Calculated properties

ScGe2NbO8 (space group I-4) was studied in HSE06 hybrid DFT (remark: doubtful), where its electron band mass equals 2.58 m_0.
Ag3SbSe3 (space group R3c) was studied in mTASK, where its electron band mass equals 0.43 m_0.
Within GGA-PBEsol, Sn2ZrHfS8 (space group I-4m2) is found to have an electron band mass of 0.15 m_0.
Within GGA-PBEsol, NbIn3O4 (space group Imm2) (remark: doubtful) is found to have an electron band mass of 0.60 m_0.
Within HSE06 hybrid DFT, KRbTl2O2 (space group Cm) is found to have an electron band mass of 0.41 m_0.
GaSeF (space group P21/m) was studied in SCAN, where its electron band mass equals 0.38 m_0.
Within GGA-PBEsol, Na2Mg2AsBi (space group P4mm) (remark: doubtful: the gap is so narrow that the bands may be inverted) is found to have an electron band mass of 0.05 m_0.
CaZnGeS4 (space group I-4) was studied in HSE06 hybrid DFT, where its electron band mass equals 0.48 m_0.
Within r2SCAN meta-GGA, In4BrCl3 (space group Cm) is found to have an electron band mass of 0.29 m_0.
HfSeH2 (space group R3m) was studied in GGA-PBEsol, where its electron band mass equals 0.29 m_0.
Within DFT-LDA, Rb2HSeI (space group P21/m) is found to have an electron band mass of 0.32 m_0.
Within MVS, Tl2GeCl5Br (space group I4mm) is found to have an electron band mass of 0.57 m_0.
ZnCsSbCl6 (space group P312) was studied in GGA-PBEsol, where its electron band mass equals 1.19 m_0.
GaSc5N6 (space group Pmmm) was studied in GGA-PBEsol (remark: doubtful: the gap is so narrow that the bands may be inverted), where its electron band mass equals 0.20 m_0.
La2SrTe2F4 (space group I4/mmm) was studied in r2SCAN meta-GGA, where its electron band mass equals 0.49 m_0.
Pd2Rb4As3P (space group Pm) was studied in r2SCAN meta-GGA (remark: doubtful), where its electron band mass equals 0.87 m_0.
HfVI6 (space group P-31m) was studied in r2SCAN+D3(BJ) (remark: not the ground state), where its electron band mass equals 0.79 m_0.
Within WC, CdZnPbBeS4 (space group I-4) is found to have an electron band mass of 0.51 m_0.
CdCaBaSb2 (space group Cmc21) was studied in GGA-PBEsol (remark: doubtful: the gap is so narrow that the bands may be inverted), where its electron band mass equals 0.27 m_0.
Within DFT-LDA, ZnMgO2 (space group R3m) (under biaxial strain of -1% in the (0001) plane) is found to have an electron band mass of 0.26 m_0.
Within r2SCAN+D3(BJ), GaYSc6O12 (space group R-3) is found to have an electron band mass of 1.85 m_0.
Within DFT-LDA, Al6P5As (space group C222) is found to have an electron band mass of 0.31 m_0.
Within GGA-PBEsol, WAlN3 (space group Ama2) is found to have an electron band mass of 0.89 m_0.
Within r2SCAN meta-GGA, dilead silicate (Pb2SiO4) (space group I4/mmm) is found to have an electron band mass of 0.34 m_0.